Task: estimate the HSE06 result for orthorhombic Mo₂C.
Answer: volume per atom 12.2 A^3/atom

Q: What does r2SCAN+rVV10 give for Ag₄Fe₂Sn₂Se₇S (Pm)?
A: The maximum local spin moment is 3.384 μ_B.